(diethylamino)trimethylsilane adsorbed on bare W(110) surface (1.13 nm² supercell) was studied in transition-state theory on r²SCAN+rVV10, where its Arrhenius activation energy of molecular desorption at 250 °C equals 1.16 eV, its log10 of the frequency factor for molecular desorption in s⁻¹ at 250 °C equals 19.0, its decadic logarithm of the molecular desorption rate constant in s⁻¹ at 150 °C equals 5.2, its decadic logarithm of the molecular desorption rate constant in s⁻¹ at 250 °C equals 7.9, its decadic logarithm of the molecular desorption rate constant in s⁻¹ at 350 °C equals 9.6 and its decadic logarithm of the molecular desorption rate constant in s⁻¹ at 450 °C equals 10.9.
Within transition-state theory on optB88-vdW//r²SCAN+rVV10, the reaction Ru(tmm)(CO)3 → Ru(tmm)(CO)2* + CO* (Ru(tmm)(CO)3 = tricarbonyl(trimethylenemethane)ruthenium) at a full inhibitor layer of pyridine (bound by pyridine → pyridine*; 2.5 per nm²) on bare Ru(0001) (1.57 nm² cell, gas at 10 Pa) (remark: not checked against measurements; from a constrained structure, not a true saddle; the inhibitors move aside, over an unknown barrier; the top may be a constrained point on the way into the layer; with estimated vibrations) is found to have a common logarithm of the forward reaction rate coefficient (per second, from the adsorbed state) at 250 °C of -0.8.
Within optB88-vdW//rev-vdW-DF2, the reaction Ti(cyclo[CCHCHCHCHCH])(C6H6)* → Ti(C6H6)* + cyclo[CCHCHCHCHCH]* on Al-terminated γ-TiAl(110) (remark: this method puts whole depositions too far uphill) is found to have a ΔE_rxn (species adsorbed separately) of -0.17 eV.
Within rev-vdW-DF2//r²SCAN+rVV10, the ligand transfer F* + SiCl4 → Cl* + SiFCl3, which hands Cl to a top Zn atom (originally bonded to 5 F) on (110) ZnF₂ (1.65 nm² surface cell) (remark: not checked against measurements) is found to have a ΔE_ads before reaction (negative if bound) of -0.61 eV, a reaction energy from the separated reactants to the separated products of -0.77 eV, a reaction energy to the adsorbed products, referenced to the separated reactants, excluding desorption of -0.77 eV and a ΔE_des of the gaseous product of 0.00 eV.
Within r2SCAN, an added Zn atom in a-In₂O₃ (charge q = +2, average of all cells) (remark: a learned potential made the glass) is found to have a Bader charge of zinc (Zn) at the beginning of the diffusion hop of 1.25 e, a total spin moment at the initial state (IS) of the hop of 0 μ_B, a first-neighbor distance of Zn at the starting point of the migration path of 1.94 angstrom and a lattice strain energy of the amorphous network before the migration jump of 2.53 eV.
the (32-51) twin boundary in WC-type WC was studied in LAK + Landauer transport (remark: the same calculation in r2SCAN missed its lab check on pure metals' clean boundaries; a lower structure may exist), where its RA equals 13.7 fΩ m², its electron reflection coefficient R (mean) equals 73.6 % and its areal Landauer conductance equals 0.05382 ×10¹⁵ S/m².
antipolar orthorhombic (Pbca) HfO₂ doped with 3.12 cat.% Ba, charge-compensated by oxygen vacancies on 1.56% of the O sites (in-plane cell vectors of the polar phase's (111) plane scaled by -1% biaxial strain, own orientation of lowest energy, one special quasi-random Hf₃₁BaO₆₃ cell) was studied in HSE06 on r²SCAN+rVV10 geometries (remark: not checked against measurements), where its energy of the highest filled state with respect to the polar Pca2_1 film's, with the anions as the alignment reference equals -0.09 eV and its conduction-band-minimum shift from the polar Pca21 film's value, anion-aligned equals 0.17 eV.
Within HSE06-D3(BJ)//r²SCAN+rVV10, the reaction O-H* + Zr(NMe2)4 → O-Zr(NMe2)3* + HNMe2 (first ligand exchange) on hydroxylated monoclinic HfO2(-111), with 2.3 terminal OH and 2.3 bridging OH per nm² (1.31 nm² cell) (remark: not checked against measurements) is found to have an adsorption energy of the reactant before it reacts (negative values mean binding) of -3.23 eV, a reaction energy from separated reactants to separated products of -3.72 eV and a reaction energy to the adsorbed product state, referenced to the separated reactants, before desorption of -3.55 eV.
Within PBE0-D3(BJ), gaseous CH3N(CH3)CH2C(CH3)O is found to have a shortest C-H bond length of 1.090 angstrom, a longest C-H bond length of 1.10 angstrom, a minimum C–C bond length of 1.500 angstrom, a d_max(C-C) of 1.52 angstrom, a carbon-oxygen bond length of 1.21 angstrom and a shortest C-N bond length of 1.440 angstrom.
A Ga atom (bonded to 5 O; 3.86 Å from the defect) at interstitial H (charge -1; as H on metal; nearest metals Ga at 1.5 Å, Ga at 2.7 Å, Ga at 2.9 Å, Ga at 3.1 Å and Ga at 3.4 Å) in amorphous Ga2O3 was studied in r2SCAN (remark: such values missed their lab check; a learned potential made the glass; usually not the lowest form at this charge), where its ⁷¹Ga C_Q equals -10.6 MHz and its η (EFG) equals 0.86.
Within DD-RSH-CAM, H on the As site in B3 AlAs is found to have a nearest-neighbour H–Al distance, charge state -2 of 1.61 angstrom and a hydrogen displacement from the lattice site in the -2 charge state of 1.08 angstrom.
the reaction SiHF3* → SiF3* + H* on Si-terminated Mo5Si3(110) was studied in harmonic transition-state theory on RPBE//rev-vdW-DF2 (remark: the saddle is mainly another motion than the bond's breaking; the reactant is unbound in this method, so this means little), where its log10(k_f/s⁻¹) at 200 °C equals 8.7, its log10(k_f/s⁻¹) at 300 °C equals 9.2 and its log10(k_f/s⁻¹) at 400 °C equals 9.6.